compound	space group	method	remark	magnetic moment [μB per atom]
Ir₂Gd₇Te₂	Imm2, orthorhombic	r2SCAN+rVV10	the magnetic order is undecided	0.0
Ni₇Co₄Fe	P1̄, triclinic	r²SCAN	-	1.3
AlVO₄ (aluminum vanadate)	P1̄, triclinic	HSE	-	0.0
BiSn₁₂Ag₃Hf₂₀	P3̄1m, trigonal	r²SCAN	-	0.0
GaBi₇Si₈O₂₈	C2, monoclinic	r2SCANh	-	0.0
MoY₂O₅	Pnma, orthorhombic	HSE	-	0.0
beta-gallium oxide	C2/m, monoclinic	HSE	-	0.0
Ni₆Pr₃Si₂	Im3̄m, cubic	GGA-PBEsol	4f moments left out	0.0
Gd2RuCd	Fm-3m	r²SCAN	-	3.6
W₂NbTa	Immm, orthorhombic	r²SCAN	-	0.0
Ca7Ni12MoO32	P1	r2SCAN+U	the magnetic order is undecided	0.1
Nb₂O₃ (niobium(III) oxide)	P6₃22, hexagonal	r²SCAN	-	0.0
WCd₇Hg₈Te₈S₈	P1, triclinic	r2SCAN+rVV10	-	0.0
Zr₄HfN₆	C2/m, monoclinic	GGA-PBEsol	-	0.0
Ni₃₁Mo₁₆Sb	Fmm2, orthorhombic	r²SCAN	-	0.0
Zr4HO	I41md	r²SCAN	-	0.0
BeCdTe₂	Pna2₁, orthorhombic	r2SCAN+rVV10	-	0.0
Rh₂Co₈Ba₃O₁₇	R3̄m, rhombohedral	r²SCAN	-	0.1
Mo₇Cr₈SbF₄₈	R3̄, rhombohedral	r2SCAN+U	-	0.0
warwickite-type MgGaO₄B	-	r2SCAN+rVV10	-	0.0
TaMo2	I4/mmm	r2SCAN+rVV10	-	0.0
NiFeGaO4	P4122	r²SCAN	-	0.0
Ag8Cd4Si4TeS15	Cm	r2SCANh	-	0.0
V4GaC2	P63/mmc	r²SCAN	-	0.0
L21 AlTiPd₂	-	r²SCAN	-	0.0
SiTeS	P1̄, triclinic	r2SCAN+rVV10	-	0.0
ZnGeTeO₆	P312, trigonal	r²SCAN	-	0.0
MnZr₃P₈O₂₈	P1, triclinic	HSEsol	the magnetic order is undecided	0.1
AlGa₃P₄	P4̄3m, cubic	HSE	-	0.0
Sn₂In₆Pd	Amm2, orthorhombic	r²SCAN	-	0.0
CuAl5	P4/mmm	LDA	-	0.0
Al₇AgSr₂	P4mm, tetragonal	r²SCAN	-	0.0